Computed values

Experimentally, Bi2O2Se (I4/mmm) has an ionisation energy of 5.1 eV (n-type, valence band level). Bi₂O₂Se(101) surface [I4/mmm] (11.1-Å-thick slab) was studied in HSE06@PBE, where its ionization potential equals 5.14 eV.